Computed values

r2SCAN+rVV10 predicts that a single Co adatom on Cu(111) with Pb in a quarter of its top layer (remark: the added element's arrangement is assumed) has a ΔEex (exchange with a surface atom) of -0.721 eV.